Ca4As2S (I-42d); an estimate of the branch point (r2SCAN+rVV10); E_BP − E_VBM: 0.56 eV
HfMo₂ (111) [Fd-3m]/Ru (0001) [P6₃/mmc] interface; r2SCAN+rVV10; ideal work of separation: 5.54 J m-2; shortest interatomic distance across the interface: 2.63 Å; junction contact potential: -0.445 eV
AlF₃ (10-11) [R-3c]/SiO₂ (101) [P4₁2₁2] heterointerface, coincidence cell 4; r2SCAN+rVV10 with HSE06 band edges; valence band step from SiO₂ to AlF₃: -2.79 eV; conduction band step from SiO₂ to AlF₃: 0.399 eV
ordered Hf₀.₅Ti₀.₅N (P4/mmm, no. 123); DFT (r2SCAN); volume: 10.7 Å³ per atom
Ag₂BaSnS₄ (001) [I222]/RbBr (100) [Fm-3m] heterointerface; r2SCAN+rVV10 with HSE06 band edges; valence band step from RbBr to Ag₂BaSnS₄: 1.89 eV; conduction band step from RbBr to Ag₂BaSnS₄: -2.15 eV
P4/nmm NaMgAs(001) on P42/mnm TiO2(100); r2SCAN+rVV10; ideal work of separation: 0.531 J m-2; shortest interatomic distance across the interface: 2.40 Å; interfacial dipole: -2.52 eV
P63mc CdSe(11-20) on Ia-3 Lu2O3(100); r2SCAN+rVV10 with HSE06 band edges; valence band step from Lu₂O₃ to CdSe: 1.24 eV; conduction band step from Lu₂O₃ to CdSe: -3.02 eV
P-3m1 Ge2Sb2Te5(0001) on Fm-3m PbSe(100), fit 2; r2SCAN+rVV10 with HSE06 band edges; valence band step from PbSe to Ge₂Sb₂Te₅: -0.191 eV; conduction band step from PbSe to Ge₂Sb₂Te₅: -0.169 eV